First-principles data

According to rVV10, a neutral S vacancy (VS) (site 2 of 3) in Hf3Sn2S3Se7 (P3m1, #156) (supercell of 45 atoms) (remark: doubtful) has a net spin moment of the cell of 0.152 μB and a largest spin moment on one atom of 0.022 μB. At the r²SCAN level, a (100)-oriented surface of YRu2Ge2 (I4/mmm, #139) (8.4 Å thick film) shows a mean distance to the nearest neighbour of 2.546 Å, a distance between the film's outermost nuclei of 6.539 Å and a shortest distance between two atoms of 2.392 Å. At the HSE level, a Si dopant on a Mg site (SiMg) in NiAs-type magnesium telluride (doped with 6.25% silicon) shows a lattice constant a of 4.189 Å, a lattice constant c of 6.849 Å, a mean distance from the doped site to its 6 nearest neighbours of 2.935 Å and a change in volume per atom of -0.226 %. According to EV93, the (10-10) surface of Sc4Ag2InAl (R-3m) (7.0 Å film) has a work function of 3.2 eV. According to PBEsol+DMFT, a (001)-oriented film of ErTiGe (≈8 Å thick, Er → La substitution at the outermost Er sites) has a largest lasting moment of a d shell in the paramagnet of 0.432 μB, a largest instantaneous moment of a d shell of 1.659 μB and a mass enhancement of the quasiparticles of 1.442. At the TASK level, a (010)-oriented surface of BaScAuSe3 (P2_1/m, #11) (6.1 Å thick film) shows an ionization energy of 4.5 eV. According to LDA, a (110)-oriented surface of AuAlS2 (P2/c, #13) (15.7 Å thick film) has an electron affinity of 5.1 eV. According to HSE, the (11-20) surface of SrPdNiZn (R3m) (6.4 Å film) has a density of states within about 0.2 eV of the Fermi level of 0.467 states/eV per atom. According to HSE, a (010)-oriented surface of Sr3Cu2O5 (Immm, #71) (5.9 Å thick film) has an ionization energy of 4.2 eV. At the rev-vdW-DF2 level, a sheet of Hf2S3Te (C2/m) (4 layers) (remark: doubtful: the gap is so narrow that the bands may be crossed or inverted) shows a calculated smallest direct gap of 0.222 eV. At the r2SCAN+rVV10 level, the (110) surface of LiZrRhSn (F-43m) (9.0 Å film) shows an electron affinity of 3.2 eV. According to r²SCAN, a Li dopant on a Hg site (LiHg) in Cd3HgS2Se2 (R3m, #160) (1 of 4 replaced) has a substitution energy of -1.0 eV. According to r²SCAN, a neutral Ge vacancy (VGe) (site 4 of 4) in Rh3IrGe4 (Pm, #6) (supercell of 32 atoms) has a density of states within about 0.4 eV of the Fermi level of 0.480 states/eV per atom. According to HSE, a Fe dopant on a Mn site (FeMn) in Ge2MnSe4 (R-3m, #166) (1 of 4 replaced) has a net spin moment of the cell of 15.42 μB and a largest spin moment on one atom of 4.237 μB. According to GGA-PBEsol, Ag3PS3 (R3c, #161) has a mean electron mass of 0.44 m_e. At the HISS level, an Al dopant on a Co site (AlCo) in Cr2Co (I4/mmm, #139) (1 of 9 replaced) shows a density of states within about 0.4 eV of the Fermi level of 0.399 states/eV per atom.